Task: estimate the r²SCAN+rVV10 result for Na8O18Si7 [R-3m].
Answer: theoretical density 3.04 g/cc, energy relative to competing phases 18 meV per atom and E_coh 5.56 eV/atom

Task: estimate the r2SCAN result for PdPt7 [Fm-3m].
Answer: theoretical density 20.05 g/cc, energy relative to competing phases -9 meV per atom, E_coh 5.48 eV/atom and electronic DOS g(E_F) 1.83 per eV per atom

Task: estimate the r2SCAN result for La36Mo5O72W [P-1].
Answer: theoretical density 6.20 g/cc, energy relative to competing phases 7 meV per atom and E_coh 6.80 eV/atom

Experiment gives O8P2Sr3 (R-3m) a density of 4.53 g/cm³ (trigonal).
Task: estimate the r²SCAN+rVV10 result for α-O8P2Sr3.
Answer: theoretical density 4.59 g/cc, energy relative to competing phases -63 meV per atom and E_coh 5.97 eV/atom

Task: estimate the r²SCAN+rVV10 result for LaPdI [P-3m1].
Answer: theoretical density 6.36 g/cc, energy relative to competing phases 19 meV per atom and E_coh 4.62 eV/atom

Task: estimate the r²SCAN+rVV10 result for RuTa8 [I4/mmm].
Answer: theoretical density 16.53 g/cc, energy relative to competing phases 7 meV per atom, E_coh 8.31 eV/atom and electronic DOS g(E_F) 0.92 per eV per atom

In the lab, ScVO4 (I41/amd) shows a density of 3.6 g/cm³.
Q: What does r2SCAN give for scheelite-type ScVO4 [I41/a]?
A: The theoretical density is 4.25 g/cc, the energy relative to competing phases is 24 meV per atom and the E_coh is 6.46 eV/atom.

Q: What does r²SCAN+rVV10 give for Ba3In2P4 [C2/c]?
A: The theoretical density is 4.72 g/cc, the energy relative to competing phases is -24 meV per atom and the E_coh is 3.93 eV/atom.

Task: estimate the r²SCAN+rVV10 result for Ag4CdGe2S7 [Cc].
Answer: theoretical density 4.88 g/cc, energy relative to competing phases 6 meV per atom and E_coh 3.48 eV/atom

Task: estimate the r2SCAN result for N5Sc4Ta [C2/m].
Answer: theoretical density 6.46 g/cc, energy relative to competing phases 23 meV per atom, E_coh 6.84 eV/atom and electronic DOS g(E_F) 0.20 per eV per atom

Q: What does r²SCAN+D4 give for ScSe3 [Cmcm]?
A: The theoretical density is 5.54 g/cc, the energy relative to competing phases is 94 meV per atom and the electronic DOS g(E_F) is 0.16 per eV per atom.

Q: What does r2SCAN give for Ni2Si2Zr [P4/nmm] (non-spin-polarized)?
A: The theoretical density is 6.51 g/cc, the E_coh is 5.70 eV/atom and the electronic DOS g(E_F) is 0.358 per eV per atom.

Task: estimate the r²SCAN+rVV10 result for Mg8Pd [I4/mmm].
Answer: theoretical density 2.72 g/cc, energy relative to competing phases 47 meV per atom, E_coh 2.24 eV/atom and electronic DOS g(E_F) 0.30 per eV per atom

Task: estimate the r2SCAN result for Pd15Se32Tc [P1] (non-spin-polarized).
Answer: theoretical density 7.00 g/cc, E_coh 3.39 eV/atom and electronic DOS g(E_F) 0.207 per eV per atom

Task: estimate the r2SCAN result for PuTa2Ru3 [P4/mmm].
Answer: theoretical density 14.56 g/cc, energy relative to competing phases -23 meV per atom, E_coh 6.74 eV/atom and electronic DOS g(E_F) 0.42 per eV per atom

Task: estimate the r²SCAN+D4 result for NbTe5 [P21/m].
Answer: theoretical density 6.19 g/cc and electronic DOS g(E_F) 0.248 per eV per atom